DFT results

Formula & Symmetry & System & Theory & Remark & Result & experimental value \\
\hline
Pb$_2$CdS$_3$ & #71 & - & LAK & doubtful: it includes the strain energy of another functional's geometry & enthalpy of formation -0.74 eV atom⁻¹ & - \\
MoAg & Pmma & - & r2SCAN & - & density 10.41 g/cc; ⟨d$_{NN}$⟩ 2.678 angstrom; cell parameter a 4.605 angstrom; length of lattice vector b 2.688 angstrom; c lattice constant 5.253 angstrom; average nearest-neighbor distance at the 12-coordinate Ag site 2.863 angstrom & - \\
CoPd$_5$ & #155 & biaxially strained by -3% in the (0001) plane & TASK & doubtful: the run may have ended in a false, metastable or unconverged electronic or spin state & magnetic moment 0.66 μB/atom & - \\
Rh2O3(II)-type In$_2$O$_3$ & - & shear strain of +3.6% between the [001] and [010] directions & HSE06@PBE & - & computed band gap 2.39 eV & unstrained In2O3 (bixbyite, Ia-3): band gap 2.9 eV \\
spinel-type Li$_2$MoO$_4$ & - & - & HSE06 & - & enthalpy of formation -2.19 eV atom⁻¹ & Li2MoO4 (R-3): formation enthalpy -363.36 kcal/mol, or -2.251 eV/atom (298 K) \\
Cd3S2Se & R3m & - & r2SCAN & - & Voigt–Reuss–Hill shear modulus 16.20 GPa; isotropic Young's modulus in the Voigt–Reuss–Hill (VRH) scheme 44.39 GPa; C$_{11}$ 80.28 GPa; C$_{12}$ 48.73 GPa; C$_{13}$ 41.41 GPa & - \\
CTe$_2$ & #205 & - & SCAN+rVV10 & - & computed direct band gap 1.380 eV & - \\
PbAl$_2$HfO$_6$ & #38 & - & PBEsol & - & bulk modulus B$_0$ 157 GPa & - \\
Ag$_{12}$In$_3$Bi & #229 & - & vdW-DF-C09 & doubtful: it includes the strain energy of another functional's geometry & enthalpy of formation 0.00 eV atom⁻¹ & - \\
Sn$_4$Hg$_3$PbSe$_2$Te$_6$ & #6 & - & PET-OMAD-S (machine-learned potential) & without LO-TO splitting & ω$_{max}$(Γ) 137 cm-1 & - \\
BaHfSb$_2$O$_8$ & #12 & - & LMBJ & - & computed band gap 4.91 eV & - \\
Mn2Ir & C2/m & at 3 GPa & PBEsol & - & volume 11.6 Å3/atom & - \\
TiSn$_3$S$_7$Se & #160 & uniaxial strain ε = +1% along [0001] & LAK & - & electron band mass 0.61 m_0 & - \\
Ga$_2$S$_2$Te & #166 & biaxially strained by -1% in the (0001) plane & LDA & - & near-Fermi-level density of states (DOS, window half-width ≈ 0.2 eV) 0.238 states/eV per atom; ΔE vs. the undeformed cell 2.119 meV/atom; mean biaxial stress (tension positive) -1.611 GPa & - \\
AuCo$_{4}$Tb & F-43m, no. 216 & - & PBEsol & - & volume 13.5 Å3/atom & - \\
Sr$_2$Os$_4$GeP$_3$ & #38 & at 3 gigapascals & r2SCAN & - & computed band gap 0.00 eV & - \\
Sr$_4$ZnO$_5$ & #79 & - & HSE06 & - & computed direct band gap 4.145 eV & - \\
C$_8$H$_6$Se$_2$ & #14 & - & HSE06+D3(BJ) & - & volume 11.9 Å3/atom & - \\
Fe6CoNi3 & P4mm & - & PBEsol & doubtful & near-E$_F$ spin polarization -24.17 % & - \\
TaW$_2$Al$_6$ & #21 & - & EAM (force field) & without LO-TO splitting & ω$_{max}$(Γ) 302 cm-1 & - \\
Rb$_5$RhSeO$_2$ & #123 & - & LDA & - & enthalpy of formation -1.06 eV atom⁻¹ & - \\
Nb$_4$Ga$_2$BC & #162 & - & r2SCAN & - & volume 14.8 Å3/atom & - \\
ScBN$_2$ & #12 & - & r2SCAN & - & volume 9.3 Å3/atom & - \\
Pt$_3$Nb$_2$S$_8$ & #164 & - & rVV10 & - & computed direct band gap 1.649 eV & - \\